## NiCoO2 (R-3m), (11-20) surface, 7.0 Å film
PBEsol results
electronic density of states near the Fermi level (within about 0.2 eV): 0.764 states/eV per atom

## orthorhombic ordered Hf$_{0.5}$Zr$_{0.5}$O$_2$ (Pmmn, orthorhombic), neutral antisite Zr on the Hf sublattice ($\mathrm{Zr_{Hf}}$), 48 atoms per supercell
PBE results
average outward relaxation of the first-neighbor shell around the defect: 0.006 Å
maximum host-atom displacement Δr$_{max}$: 0.011 Å

## triclinic GeN$_8$SiSnZn$_4$Zr (P1, triclinic)
LDA results
remark: doubtful: it includes the strain energy of another functional's geometry
formation energy: -0.77 eV per atom

## tetragonal Ge$_2$HfO$_8$Sn (I$\bar{4}$, tetragonal), Al on the Ge site ($\mathrm{Al_{Ge}}$) (site 1 of 2), 1/8 substitution
PBE results
net spin magnetization integrated over the cell: 1 μB
largest local spin magnetic moment μ$_{spin}$: 0.095 μB

## fcc Co(0 0 1) slab, thickness t = 5.2 Å
LDA results
electronic density of states near the Fermi level (within about 0.2 eV): 1.613 states/eV per atom
spin polarization near the Fermi level: -77.61 %
largest local spin magnetic moment μ$_{spin}$: 1.805 μB

## GaBNSb (R3m), (11-20) surface, 7.0 Å film
PET-OMat-S (machine-learned potential) results
surface energy per unit area: 0.34 J m⁻²

## trigonal C$_4$Si$_3$Ta (P3m1, trigonal)
PBE results
a-axis lattice constant: 3.151 Å
c: 10.66 Å

## monoclinic ordered InSe$_{0.5}$S$_{0.5}$ (Cm, monoclinic), freestanding sheet, 2 monolayers
PBE+D3(BJ) results
cleavage energy E$_{cl}$: 0.31 J m⁻²